DFT results

RhNiPt3 [Cm, No. 8] by r²SCAN => cell volume per atom 14.3 A^3/atom
HfSeTe [P21/m, No. 11] by r2SCAN+D3(BJ) => cell volume per atom 28.5 A^3/atom
Ca4MgTe4S [Immm, No. 71] by GGA-PBEsol => cell volume per atom 28.5 A^3/atom
TiTa2Nb2 [C2/m, No. 12] by GGA-PBEsol => cell volume per atom 17.4 A^3/atom